First-principles data

| Formula | Space group | System | Functional | Minimum nearest-neighbour distance for Au [angstrom] |
|---|---|---|---|---|
| α-gold monoselenide | - | initialized in form 2 of C2/m | PBE+D3(BJ) | 2.454 |
| AuAl | P21/m | - | DFT-PBE | 2.624 |